- MgScIrPt (F$\bar{4}$3m, No. 216): mBEEF theoretical band gap 0.00 eV
- WMn2Pt (P4/mmm), +1.6% uniaxial strain along [110]: WC theoretical band gap 0.00 eV
- NaBaAs (F$\bar{4}$3m, No. 216): SCAN0 theoretical band gap 2.39 eV
- Sc$_{2}$SbAs (R$\bar{3}$m, No. 166): LAK theoretical band gap 0.00 eV
- Rh$_{3}$Cu (P4/mmm, No. 123): hybrid DFT (HSE06) theoretical band gap 0.00 eV
- MgRhCuSn (F$\bar{4}$3m, No. 216): hybrid DFT (HSE06) theoretical band gap 0.00 eV
- HgMgSe$_{2}$ (Pmc2$_{1}$, No. 26), +2.4% isotropic strain within the (001) plane: vdW-DF3-opt1 theoretical band gap 0.53 eV
- Ca2MgN2 (C2/m), +1% biaxial strain in the (001) plane, other dimensions held: hybrid DFT (HSE06) theoretical band gap 1.14 eV
- germanium carbide (P$\bar{6}$m2, No. 187), -3% isotropic strain within the (0001) plane: hybrid DFT (HSE06) theoretical band gap 1.04 eV
- V5Pt (Cmmm), on the lattice of V5Ni: v2-sregTM theoretical band gap 0.00 eV
- RbAuC2 (P42/mmc): evGW@r2SCAN theoretical band gap 4.10 eV
- Mg$_{3}$Sr (Fm$\bar{3}$m, No. 225): hybrid DFT (HSE06) theoretical band gap 0.00 eV
- Ga$_{3}$Al$_{2}$N$_{4}$Sb (Cm, No. 8): HISS theoretical band gap 0.00 eV
- Al4PAs3 (Pmm2), -3% uniaxial strain along [001]: DFT (r2SCAN) theoretical band gap 1.53 eV
- In$_{7}$P$_{5}$Sb$_{2}$ (R3m, No. 160): PBEsol+D3(BJ) theoretical band gap 0.00 eV
- Lu3ScB8 (P6/mmm), +1% biaxial strain in the (11-20) plane: vdW-DF-cx theoretical band gap 0.00 eV